First-principles data

crystal	case	method	remark	Ga 2p3/2 binding energy (referenced to the vacuum level of the adsorbate-free surface, calibrated to one measured line) [eV]
bare GaN(10-10)	surface Ga atom (bonded to 3 N, and to N of the adsorbate; 0.1 Å above the adsorbate-free surface's top heavy atom) beside the adsorbed product of the step SiMe3(NMe2) → SiMe3* + NMe2*, coverage 1.01 per nm²	PBEsol ΔSCF on r2SCAN+rVV10 geometries	its lab check passed, but had no case like this; its calibration, in a metal, may not carry over; the product may have lower forms	1121.63
pristine surface of amorphous InGaZnO4	surface Ga atom (bonded to 4 O, and to Cl of the adsorbate; 2.1 Å below the adsorbate-free surface's top heavy atom) beside intact adsorbed TiCl4, adsorbed at an areal density of 0.86/nm²	r2SCAN ΔSCF on r2SCAN+rVV10 geometries	its lab check passed, but had no case like this; one small patch, and a learned potential made the glass; its calibration, in a metal, may not carry over	1123.59